Formula	Space group	Method	Bulk modulus [GPa]
Mn₃Ni₄As₃	I4̄m2	DFT (r2SCAN)	133